DFT results

Q: What does DD-r²SCAN give for Se replacing O (Se_O) in bixbyite In2O3 [Ia-3] (N↑ − N↓ equivalent to 1 μB at q = +3 and 0 μB at q = +2, higher-lying local minimum at q = +2) (remark: it has rearranged away from the named sites; one charge is never the lowest (negative U); the host also self-traps holes; such values missed their lab check)?
A: The vertical luminescence energy for valence-band hole capture, initial defect charge +2 is 0.43 eV and the vertical hole photoionization energy of the defect in charge state +3 is 2.93 eV.

Task: estimate the hybrid DFT (HSE06) result for Cd on Mg's site in MgO [Fm-3m] (net spin 1 μB at charge +1 and 0 μB at charge 0) (remark: such energies were too low in their lab check).
Answer: vertical luminescence energy for conduction-band electron capture, initial defect charge +1 5.34 eV and vertical hole photoionization energy of the defect in charge state +1 1.20 eV

Q: What does DD-r²SCAN give for Hf on Si's site next to interstitial F in alpha-quartz SiO2 [P3221] (net spin 0 μB at charge +1 and 1 μB at charge 0, in a metastable form at charge +1) (remark: the same atoms are lower as another defect; a lower electronic state was found; such values missed their lab check)?
A: The vertical luminescence energy for conduction-band electron capture, initial defect charge +1 is 3.65 eV and the vertical hole photoionization energy of the defect in charge state +1 is 6.94 eV.

Q: What does DD-r²SCAN give for Ti replacing Y (Ti_Y) in cubic Y2O3 (Y site type: 6 × O at mean 2.28 Å, spin polarization 0 μB at q = +1 and 1 μB at q = 0) (remark: such values missed their lab check)?
A: The vertical luminescence energy for conduction-band electron capture, initial defect charge +1 is 1.33 eV and the vertical excitation energy from the defect level to the CBM, initial charge state 0 is 3.98 eV.

Task: estimate the hybrid DFT (HSE06) result for a substitutional In dopant (In_C) in diamond (C) (net magnetization 2 μB (q = +1), 1 μB (q = 0)) (remark: such energies were too low in their lab check).
Answer: vertical luminescence energy for conduction-band electron capture, initial defect charge +1 4.39 eV and vertical hole photoionization energy of the defect in charge state +1 0.90 eV

Task: estimate the HISS result for Ba replacing Zr (Ba_Zr) in monoclinic ZrO2 (net magnetization 1 μB (q = +1), 0 μB (q = 0)) (remark: the same atoms are lower as another defect; such values missed their lab check).
Answer: vertical luminescence energy for conduction-band electron capture, initial defect charge +1 3.41 eV

Q: What does DD-r²SCAN give for Ti on Hf's site next to interstitial N in monoclinic HfO2 [P21/c] (net spin 0 μB at charge +3 and 1 μB at charge +2, in a metastable form at charge +2) (remark: it has rearranged away from the named sites; the host also self-traps holes; such values missed their lab check)?
A: The vertical luminescence energy for valence-band hole capture, initial defect charge +2 is 2.43 eV and the vertical hole photoionization energy of the defect in charge state +3 is 4.65 eV.

Q: What does HISS give for Fe on Ga's site next to interstitial F in wurtzite GaN [P63mc] (net spin 3 μB at charge +1 and 4 μB at charge 0, in a metastable form at charge +1) (remark: the same atoms are lower as another defect; the pair isn't bound at some charges; such values missed their lab check)?
A: The vertical luminescence energy for conduction-band electron capture, initial defect charge +1 is 3.08 eV and the vertical hole photoionization energy of the defect in charge state +1 is 0.97 eV.

Q: What does hybrid DFT (HSE06) give for B on Ge's site next to a vacancy of Ge in zinc-blende SiGe [F-43m] (an ordered alloy, net spin 0 μB at charge -1 and 1 μB at charge -2, in a metastable form at charge -1) (remark: the same atoms are lower as another defect; the spin is unsure; the pair isn't bound at some charges; such energies were too low in their lab check)?
A: The vertical luminescence energy for conduction-band electron capture, initial defect charge -1 is 0.27 eV, the vertical excitation energy from the defect level to the CBM, initial charge state -2 is 0.63 eV, the vertical luminescence energy for valence-band hole capture, initial defect charge -2 is 0.47 eV and the vertical hole photoionization energy of the defect in charge state -1 is 0.82 eV.

Task: estimate the DD-r²SCAN result for an aluminum–nitrogen divacancy (V_Al–V_N) in AlN (N↑ − N↓ equivalent to 1 μB at q = +3 and 0 μB at q = +2, higher-lying local minimum at q = +2) (remark: the spin is unsure; may be a broken-symmetry spin state; such values missed their lab check).
Answer: vertical luminescence energy for conduction-band electron capture, initial defect charge +3 4.91 eV, vertical excitation energy from the defect level to the CBM, initial charge state +2 6.46 eV, vertical luminescence energy for valence-band hole capture, initial defect charge +2 0.19 eV and vertical hole photoionization energy of the defect in charge state +3 1.74 eV

Q: What does hybrid DFT (HSE06) give for Ni replacing Hf (Ni_Hf) in hafnon (HfSiO4) (net magnetization 2 μB (q = 0), 3 μB (q = -1)) (remark: such energies were too low in their lab check)?
A: The vertical luminescence energy for conduction-band electron capture, initial defect charge 0 is 1.00 eV and the vertical hole photoionization energy of the defect in charge state 0 is 6.25 eV.

Task: estimate the HISS result for Mo on Ti's site in rutile TiO2 [P42/mnm] (net spin 2 μB at charge 0 and 3 μB at charge -1, in a metastable form at charge 0) (remark: depends on the cell's size; the host also self-traps holes; such values missed their lab check).
Answer: vertical luminescence energy for valence-band hole capture, initial defect charge -1 2.33 eV and vertical hole photoionization energy of the defect in charge state 0 4.09 eV

Q: What does hybrid DFT (HSE06) give for S replacing O (S_O) in HfZrO4 [Pc] (O site, 2 Hf + 2 Zr neighbours at a mean 2.19 Å, net moment 0 μB at charge +4 and 1 μB at charge +3, metastable form at charge +3) (remark: it has rearranged away from the named sites; one charge is never the lowest (negative U); the host also self-traps holes; such energies were too low in their lab check)?
A: The vertical luminescence energy for valence-band hole capture, initial defect charge +3 is 0.07 eV and the vertical hole photoionization energy of the defect in charge state +4 is 4.92 eV.

Task: estimate the DD-r²SCAN result for C replacing Si neighboring Ti replacing Si (C_Si–Ti_Si) in beta-Si3N4 [P63/m] (N↑ − N↓ equivalent to 1 μB at q = -1 and 0 μB at q = -2, higher-lying local minimum at q = -2) (remark: it has rearranged away from the named sites; a lower electronic state was found; such values missed their lab check).
Answer: vertical luminescence energy for conduction-band electron capture, initial defect charge -1 0.14 eV, vertical excitation energy from the defect level to the CBM, initial charge state -2 3.91 eV, vertical luminescence energy for valence-band hole capture, initial defect charge -2 3.04 eV and vertical hole photoionization energy of the defect in charge state -1 6.82 eV

Task: estimate the DD-r²SCAN result for a vacancy on the Ga sublattice neighboring H at an interstitial site (V_Ga–H_i) in GaAs (net magnetization 1 μB (q = -1), 0 μB (q = -2)) (remark: such values missed their lab check).
Answer: vertical luminescence energy for conduction-band electron capture, initial defect charge -1 0.73 eV, vertical excitation energy from the defect level to the CBM, initial charge state -2 0.97 eV, vertical luminescence energy for valence-band hole capture, initial defect charge -2 0.38 eV and vertical hole photoionization energy of the defect in charge state -1 0.62 eV

Q: What does DD-r²SCAN give for a substitutional Bi dopant neighboring a substitutional C dopant (Bi_Si–C_Si) in Si (net magnetization 0 μB (q = +1), 1 μB (q = 0)) (remark: such values missed their lab check)?
A: The vertical luminescence energy for conduction-band electron capture, initial defect charge +1 is 0.27 eV, the vertical excitation energy from the defect level to the CBM, initial charge state 0 is 0.79 eV, the vertical luminescence energy for valence-band hole capture, initial defect charge 0 is 0.35 eV and the vertical hole photoionization energy of the defect in charge state +1 is 0.88 eV.

Task: estimate the hybrid DFT (HSE06) result for Ni on Cd's site in zinc-blende CdTe [F-43m] (net spin 2 μB at charge 0 and 1 μB at charge -1) (remark: such energies were too low in their lab check).
Answer: vertical luminescence energy for conduction-band electron capture, initial defect charge 0 0.24 eV, vertical excitation energy from the defect level to the CBM, initial charge state -1 0.57 eV, vertical luminescence energy for valence-band hole capture, initial defect charge -1 0.94 eV and vertical hole photoionization energy of the defect in charge state 0 1.27 eV

Task: estimate the hybrid DFT (HSE06) result for Al on Ge's site next to Ga on Ge's site in diamond-cubic Ge [Fd-3m] (net spin 1 μB at charge -1 and 0 μB at charge -2) (remark: the pair isn't bound at some charges; such energies were too low in their lab check).
Answer: vertical luminescence energy for conduction-band electron capture, initial defect charge -1 0.37 eV and vertical hole photoionization energy of the defect in charge state -1 0.42 eV

Q: What does HISS give for Sc on Si's site next to vanadium (V, which isn't a vacancy) on Si's site in 4H-SiC [P63mc] (on the quasi-cubic site of Si and the quasi-cubic site of Si, net spin 0 μB at charge 0 and 1 μB at charge -1, in a metastable form at charge 0) (remark: such values missed their lab check)?
A: The vertical luminescence energy for conduction-band electron capture, initial defect charge 0 is 1.73 eV, the vertical excitation energy from the defect level to the CBM, initial charge state -1 is 2.53 eV, the vertical luminescence energy for valence-band hole capture, initial defect charge -1 is 1.15 eV and the vertical hole photoionization energy of the defect in charge state 0 is 1.95 eV.

Task: estimate the hybrid DFT (HSE06) result for C replacing Al neighboring a vacancy on the O sublattice (C_Al–V_O) in corundum (Al2O3) (N↑ − N↓ equivalent to 0 μB at q = +3 and 1 μB at q = +2, higher-lying local minimum at q = +3) (remark: one charge is never the lowest (negative U); such energies were too low in their lab check).
Answer: vertical luminescence energy for conduction-band electron capture, initial defect charge +3 2.55 eV, vertical excitation energy from the defect level to the CBM, initial charge state +2 7.13 eV, vertical luminescence energy for valence-band hole capture, initial defect charge +2 0.99 eV and vertical hole photoionization energy of the defect in charge state +3 5.56 eV

Q: What does DD-r²SCAN give for F replacing O neighboring a vacancy on the Ga sublattice (F_O–V_Ga) in β-Ga2O3 [C2/m] (Ga site with 4 O neighbours at a mean 1.84 Å and O site with 3 Ga neighbours at a mean 1.91 Å, magnetic moment 3 μ_B at q = +1 and 2 μ_B at q = 0, metastable configuration at q = +1) (remark: such values missed their lab check)?
A: The vertical luminescence energy for conduction-band electron capture, initial defect charge +1 is 2.69 eV and the vertical excitation energy from the defect level to the CBM, initial charge state 0 is 5.48 eV.

Q: What does DFT (r2SCAN) give for Ti replacing Zn (Ti_Zn) in ZnSe (net magnetization 0 μB (q = +2), 1 μB (q = +1)) (remark: such energies were too low in their lab check)?
A: The vertical luminescence energy for conduction-band electron capture, initial defect charge +2 is 1.23 eV, the vertical excitation energy from the defect level to the CBM, initial charge state +1 is 1.86 eV and the vertical hole photoionization energy of the defect in charge state +2 is 0.65 eV.

Q: What does HISS give for a vacancy on the B sublattice (V_B) in cubic BN (net magnetization 1 μB (q = -2), 0 μB (q = -3)) (remark: such values missed their lab check)?
A: The vertical luminescence energy for conduction-band electron capture, initial defect charge -2 is 2.05 eV, the vertical excitation energy from the defect level to the CBM, initial charge state -3 is 3.38 eV, the vertical luminescence energy for valence-band hole capture, initial defect charge -3 is 3.27 eV and the vertical hole photoionization energy of the defect in charge state -2 is 4.60 eV.

Q: What does hybrid DFT (HSE06) give for H at an interstitial site (H_i) in cubic BAs [F-43m] (N↑ − N↓ equivalent to 1 μB at q = 0 and 0 μB at q = -1, higher-lying local minimum at q = -1) (remark: such energies were too low in their lab check)?
A: The vertical luminescence energy for conduction-band electron capture, initial defect charge 0 is 0.17 eV, the vertical excitation energy from the defect level to the CBM, initial charge state -1 is 0.51 eV, the vertical luminescence energy for valence-band hole capture, initial defect charge -1 is 1.32 eV and the vertical hole photoionization energy of the defect in charge state 0 is 1.66 eV.